Calculated properties

| Crystal | System | Method | Remark | Result |
|---|---|---|---|---|
| excess carbon atom in a-TaN | in one cell, at the most stable site, with nearby atoms Ta 2.11, Ta 2.16, Ta 2.16, Ta 2.19, Ta 2.27, Ta 2.31 Å away, without zero-point energy | DFT (r2SCAN) | not checked against measurements; a most stable site has a host atom moved to another place, and a lower one may have been missed; a learned potential made the glass | solution energy at the most stable site (per atom, from diamond) -0.62 eV |
| excess oxygen atom in a-Mo2C | mean across simulation boxes, uncorrected for zero-point motion | RPBE on rescaled r²SCAN geometries | not checked against measurements; a learned potential made the glass | solution energy at the most stable site (per atom, from triplet O2 gas) -1.93 eV |
| excess nitrogen atom in a-Ta4N5 | in one cell, at the most stable site, with nearby atoms Ta 1.98, Ta 2.04, Ta 2.26, Ta 2.27, Ta 2.33 Å away, without zero-point energy | RPBE on rescaled r²SCAN geometries | not checked against measurements; a learned potential made the glass | solution energy at the most stable site (per atom, from N2 gas) -1.28 eV |
| excess hydrogen atom in a-TaN | mean across simulation boxes, uncorrected for zero-point motion | RPBE on rescaled r²SCAN geometries | not checked against measurements; a learned potential made the glass | solution energy at the most stable site (per atom, from H2 gas) -0.17 eV |
| excess fluorine atom in a-TaN | in one cell, at the most stable site, with nearby atoms Ta 2.16, Ta 2.16, N 2.50 Å away, without zero-point energy | PBEsol on rescaled r²SCAN geometries | not checked against measurements; a learned potential made the glass | solution energy at the most stable site (per atom, from F2 gas) -4.00 eV |
| excess nitrogen atom in a-Ta2N | in one cell, at the most stable site, with nearby atoms Ta 2.10, Ta 2.11, Ta 2.15, Ta 2.17, Ta 2.20, Ta 2.22 Å away, without zero-point energy | DFT (r2SCAN) | not checked against measurements; a learned potential made the glass | solution energy at the most stable site (per atom, from N2 gas) -2.67 eV |
| excess oxygen atom in a-W36Si14N50 | in one cell, at the most stable site, with nearby atoms Si 1.63, W 2.02, W 2.21 Å away, without zero-point energy | DFT (r2SCAN) | not checked against measurements; a learned potential made the glass | solution energy at the most stable site (per atom, from triplet O2 gas) -4.37 eV |
| excess fluorine atom in a-Ru50Ta50 | one cell, most stable site, distances to neighboring Ta atoms 2.12, 2.17, 2.21 and 2.23 Å, without ZPE correction | PBEsol on rescaled r²SCAN geometries | not checked against measurements; a learned potential made the glass | solution energy at the most stable site (per atom, from F2 gas) -1.72 eV |
| excess fluorine atom in a-Ta36Si14N50 | in one cell, at the most stable site, with nearby atoms Si 1.70, Ta 2.20, N 2.45 Å away, without zero-point energy | DFT (r2SCAN) | not checked against measurements; a cell of the glass isn't fully settled; a learned potential made the glass | solution energy at the most stable site (per atom, from F2 gas) -3.87 eV |
| excess chlorine atom in a-MoN | in one cell, at the most stable site, with nearby atoms Mo 2.38, Mo 2.41, Mo 2.49, N 2.61, N 2.71 Å away, without zero-point energy | RPBE on rescaled r²SCAN geometries | not checked against measurements; the glass itself settled at a site, which makes this unsure; a most stable site has a host atom moved to another place, and a lower one may have been missed; a learned potential made the glass | solution energy at the most stable site (per atom, from Cl2 gas) -0.23 eV |
| excess carbon atom in a-Ta2N | in one cell, at the most stable site, with nearby atoms Ta 2.12, Ta 2.16, Ta 2.18, Ta 2.20, Ta 2.27, Ta 2.42 Å away, without zero-point energy | DFT (r2SCAN) | not checked against measurements; a learned potential made the glass | solution energy at the most stable site (per atom, from diamond) -1.08 eV |
| excess hydrogen atom in a-Ta50N32O18 | in one cell, at the most stable site, with nearby atoms Ta 1.94, Ta 1.97, O 2.28 Å away, without zero-point energy | RPBE on rescaled r²SCAN geometries | not checked against measurements; a learned potential made the glass | solution energy at the most stable site (per atom, from H2 gas) -0.21 eV |
| excess nitrogen atom in a-Ti42Si8N50 | in one cell, at the most stable site, with nearby atoms Si 1.84, Ti 2.00, Ti 2.03, Ti 2.12, Ti 2.20 Å away, without zero-point energy | RPBE on rescaled r²SCAN geometries | not checked against measurements; a learned potential made the glass | solution energy at the most stable site (per atom, from N2 gas) -1.78 eV |
| excess hydrogen atom in a-Ti37Al27C36 | one cell, most stable site, distances to neighboring Ti atoms 1.92, 1.99, 2.03 and 2.22 Å, without ZPE correction | DFT (r2SCAN) | not checked against measurements; a learned potential made the glass | solution energy at the most stable site (per atom, from H2 gas) -0.32 eV |
| an extra F atom in amorphous Ti35Si22N43 | in one cell, at the most stable site, with nearby atoms Ti 2.02, Ti 2.02, N 2.59 Å away, without zero-point energy | RPBE on rescaled r²SCAN geometries | not checked against measurements; a learned potential made the glass | solution energy at the most stable site (per atom, from F2 gas) -3.63 eV |
| an extra H atom in amorphous Ti35Al15N50 | in one cell, at the most stable site, with nearby atoms Ti 1.86, Ti 1.89, Ti 1.89, Ti 1.94 Å away, without zero-point energy | RPBE on rescaled r²SCAN geometries | not checked against measurements; a learned potential made the glass | solution energy at the most stable site (per atom, from H2 gas) -0.28 eV |